Task: estimate the revTPSS result for galena (lead sulfide) (No. 225).
Answer: elastic modulus C33 141 GPa, elastic modulus C44 17.4 GPa and elastic modulus C66 17.4 GPa
As measured, it has a C44 of 24.8 GPa (galena, single crystal, 298 K).